Computed values

crystal	space group	measured	method	remark	result
ordered Cs0.5Rb0.5SH	Pm	-	r2SCAN+rVV10	-	distance to the next valence band 0.02 eV
ReTc	P-6m2	-	r²SCAN	-	absorption of a small sphere in water (400 to 700 nm) 8.3 μm²/μm³; absorption of a small sphere in water (700 to 1350 nm) 3.7 μm²/μm³
Sr2AgGa4Ge3	P-4m2	-	r²SCAN	-	states at the Fermi level 0.30 per eV per atom
SrCaGeS4	P21/m	-	r²SCAN	-	formation energy -1.60 eV per atom
Sr6As2PCl3	C2/m	-	r2SCAN+rVV10	-	energy above hull 20 meV/atom; cohesive energy 4.09 eV/atom; density 3.72 g/cm³
GdNi2As2	I4/mmm	-	r²SCAN	-	quadrupole coupling size (Ni) 5.78 MHz; highest NQR line (Ni) 2.89 MHz; field gradient Vzz (As) 15.3 ×10²¹ V/m²; field gradient's asymmetry (As) 0.00; quadrupole coupling size (As) 115 MHz; highest NQR line (As) 57.6 MHz
Ba2B4Se13	P2_1/c	-	r²SCAN	-	nearest neighbours (B–Se) 2.04 Å; nearest neighbours (Ba–Se) 3.37 Å
HfNb2C3	P-3m1	-	r²SCAN	-	plasma frequency 5.41 eV; rms Fermi velocity 7.16 ×10⁵ m/s; resistivity times mean free path 12.3 ×10⁻¹⁶ Ω m²; lowest plasma frequency 4.85 eV; highest plasma frequency 5.68 eV; resistivity times mean free path along best axis 11.4 ×10⁻¹⁶ Ω m²
tin(II) tungstate (SnWO4)	Cmmm	SnWO4 (phase not stated): formation enthalpy = -1163 kJ/mol (298 K)	r²SCAN	-	formation energy -1.84 eV per atom
SrCa4Ag5	P4/mmm	-	r²SCAN	-	formation energy -0.27 eV per atom
Li23Sr6	Fm-3m	-	r²SCAN	metallic, and in good metals electrons carry most of the heat	bulk over shear modulus 2.06; longitudinal sound speed 4.00 km/s; transverse sound speed 2.17 km/s; mean sound speed 2.42 km/s; Debye temperature 235 K; minimum lattice thermal conductivity 0.49 W/(m K)
SrUO2(TeO3)2	C2/m	-	r2SCAN+rVV10	-	formation energy -2.29 eV per atom